formula  case  theory  remark  log10 of the Si3N4/SiO2 uptake rate ratio at 150 °C  log10 of the Si3N4/SiO2 uptake rate ratio at 250 °C  log10 of the Si3N4/SiO2 uptake rate ratio at 350 °C
a-Si3N4 with 4.3×10¹⁴ cm⁻² NH2 and 4.3×10¹⁴ cm⁻² NH versus a-SiO2 with 4.1×10¹⁴ cm⁻² OH  initial uptake of tetraisopropoxohafnium with no inhibitor, precursor at 10 Pa  transition-state theory on optB88-vdW//r²SCAN+rVV10 (no better than guessing on published processes)  r2SCAN+rVV10 missed its lab check on sticking probabilities; first steps on ideal surfaces, not a film's selectivity; one patch of a glass that a learned potential made; the slab has a lower form; this approach missed its lab check on selectivity  0.0  0.0  -0.2